Li13AlSi2Te4 in P-4m2, tetragonal | HSE06 | theoretical band gap 0.86 eV
GdAg7Mn7InF48 in P1, triclinic | r2SCAN+U | theoretical band gap 0.68 eV